Calculated properties

Formula & Symmetry & System & Method & Remark & Result \\
\hline
Ba5NiCu4 & Cmcm & - & r2SCAN & - & mass density 4.79 g/cm³; signed distance to the hull of all other phases (positive above) 66 meV atom⁻¹; cohesive energy per atom 3.01 eV/atom; density of states at the Fermi level 0.77 per eV per atom \\
KAu$_3$S$_2$ & P$\bar{3}$m1 & - & r2SCAN & - & signed distance to the hull of all other phases (positive above) 28 meV atom⁻¹ \\
Ba5Zn3O & P4/nmm & (001) surface & r2SCAN & on the BaO side of (001), N next to Ba, H to Ba and O & dissociation barrier of adsorbed NH$_3$ (r2SCAN) 0.19 eV; r2SCAN transition-state energy for NH$_3$ dissociation -0.33 eV \\
pyrite-type OsS2 & Pa-3 & (100) surface & r2SCAN & - & surface formation energy 1.50 J/m^2 \\
Cs2Be7FeHf8Te8 & P1 & - & r2SCAN+rVV10 & - & maximum local magnetic moment 1.35 μ_B; volume magnetization μ$_{0M}$ 0.00 T; magnitude of the spin polarization at the Fermi level 0.00 %; E(lowest non-FM order) − E(FM) -14 meV per magnetic atom \\
KBa$_4$O$_4$ & I4/m & - & r2SCAN & - & bulk elastic modulus 46 GPa \\
Pd19Tl5 & Pmmm & - & r2SCAN & - & bulk elastic modulus 154 GPa \\
Li7Be4Mo9Si14N36 & Cm & - & r2SCAN+rVV10 & - & mass density 4.62 g/cm³; signed distance to the hull of all other phases (positive above) 16 meV atom⁻¹; cohesive energy per atom 5.76 eV/atom; density of states at the Fermi level 0.04 per eV per atom \\
YHf$_2$NbC$_2$N$_2$ & R$\bar{3}$m & - & r2SCAN & - & mass density 9.91 g/cm³; signed distance to the hull of all other phases (positive above) -5 meV atom⁻¹; cohesive energy per atom 7.46 eV/atom; density of states at the Fermi level 0.20 per eV per atom \\
Ga$_{12}$O$_{17}$(100) slab & C2/m & - & r2SCAN & - & adsorption energy E$_{ads}$ of H$_2$O on a surface metal or metalloid cation -0.70 eV; adsorption energy E$_{ads}$ of NH$_3$ on a surface metal or metalloid cation -0.88 eV; cation-site adsorption energy of H$_2$O relative to that of NH$_3$ 0.18 eV \\
TaNi(110) slab & P4/nmm & spin-unpolarized & r2SCAN & - & surface formation energy 2.56 J/m^2 \\
CuAl$_3$PN$_5$(061) slab & C222$_1$ & - & r2SCAN & may be polar & surface formation energy 2.51 J/m^2 \\
MgZnBeTe$_3$(310) slab & Cc & - & r2SCAN+rVV10 & - & surface formation energy 0.43 J/m^2 \\
Nb$_3$Au$_2$ & I4/mmm & - & optB86b-vdW & - & calculated energy gap 0.00 eV \\
SrCa$_2$Br$_2$F$_4$ & I4/mmm & - & r2SCAN & - & calculated energy gap 5.27 eV \\
NaCrTiO$_4$ & Pmc2$_1$ & - & r2SCAN & - & volume 10.1 A^3/atom \\
Ba$_2$InPaO$_6$ & R$\bar{3}$ & - & r2SCAN & - & net spin moment 0.00 Bohr magnetons per atom \\
AgCd$_2$InS$_4$ & Cmmm & - & r2SCAN+rVV10 & - & bulk elastic modulus 83 GPa \\
Sc$_4$GaS$_2$ & Cmcm & - & r2SCAN & - & elastic shear modulus 49 GPa; Young's modulus 125 GPa \\
Sr$_2$Ir$_6$TlGe$_2$Si$_2$As$_2$ & I4/mmm & - & r2SCAN & - & formation enthalpy -0.63 eV/atom \\
MgCd$_2$P$_2$(01$\bar{1}$1) slab & P$\bar{3}$m1 & - & r2SCAN+rVV10 & - & surface formation energy 0.66 J/m^2 \\
Nb$_3$Cl$_7$ & Cmce & - & r2SCAN+rVV10 & - & bulk elastic modulus 32 GPa \\
IrNb$_3$Mo$_2$Te$_8$(001) slab & P1 & sites: 1 & RPA, on RPBE's structures & relaxed again to a volume 11% larger than its try's & RPA adsorption energy of H -0.31 eV; RPA adsorption energy of S -0.83 eV; E$_{ads}$(H) − E$_{ads}$(S) (RPA) 0.53 eV \\
LuGe7Te2 & P-3m1 & - & r2SCAN & - & net spin moment 0.00 Bohr magnetons per atom \\